Simulation summary

gaseous Al(hfac), name: (hexafluoroacetylacetonato)aluminium; binary-encounter-Bethe (BEB) theory on G0W0 levels//ωB97X-D3(BJ) (remark: not checked against measurements); electron-impact total ionization cross section (TICS) at 70 eV: 19.8 Å²; electron-impact total ionization cross section (TICS) at 100 eV: 20.5 Å²; electron-impact total ionization cross section (TICS) at 200 eV: 17.9 Å²; electron-impact total ionization cross section (TICS) at 500 eV: 11.5 Å²; electron-impact total ionization cross section (TICS) at 1000 eV: 7.22 Å²
gaseous Zn(CF3), name: (trifluoromethyl)zinc; binary-encounter-Bethe (BEB) theory on G0W0 levels//ωB97X-D3(BJ) (remark: not checked against measurements); electron-impact total ionization cross section (TICS) at 70 eV: 7.98 Å²; electron-impact total ionization cross section (TICS) at 100 eV: 8.45 Å²; electron-impact total ionization cross section (TICS) at 200 eV: 7.81 Å²; electron-impact total ionization cross section (TICS) at 500 eV: 5.36 Å²; electron-impact total ionization cross section (TICS) at 1000 eV: 3.50 Å²
gaseous GeHEt3, name: triethylgermane; binary-encounter-Bethe (BEB) theory on G0W0 levels//ωB97X-D3(BJ) (remark: not checked against measurements); electron-impact total ionization cross section (TICS) at 70 eV: 22.6 Å²; electron-impact total ionization cross section (TICS) at 100 eV: 21.7 Å²; electron-impact total ionization cross section (TICS) at 200 eV: 16.7 Å²; electron-impact total ionization cross section (TICS) at 500 eV: 9.59 Å²; electron-impact total ionization cross section (TICS) at 1000 eV: 5.75 Å²
gaseous CoS2, name: cobalt disulfide; binary-encounter-Bethe (BEB) theory on G0W0 levels//ωB97X-D3(BJ) (remark: not checked against measurements; a ground state's spin is unsure); electron-impact total ionization cross section (TICS) at 70 eV: 11.0 Å²; electron-impact total ionization cross section (TICS) at 100 eV: 10.6 Å²; electron-impact total ionization cross section (TICS) at 200 eV: 8.54 Å²; electron-impact total ionization cross section (TICS) at 500 eV: 5.21 Å²; electron-impact total ionization cross section (TICS) at 1000 eV: 3.23 Å²